Calculated properties

The reaction O-H* + Hf(OiPr)4 → O-Hf(OiPr)3* + iPrOH (Hf(OiPr)4 = tetraisopropoxohafnium) at a full inhibitor layer of acetic acid (bound by AcOH + OH* → C2H3O2* + H2O; 3.4 per nm²) on OH-terminated amorphous SiO₂ (4.1 OH nm⁻²) (lateral cell area: 1.45 nm²) was studied in HSE06-D3(BJ)//r²SCAN+rVV10 (remark: not checked against measurements; one patch of a glass that a learned potential made; the separated products may be too high; the slab has a lower form), where its net reaction energy with reactants and products at infinite separation equals -0.66 eV.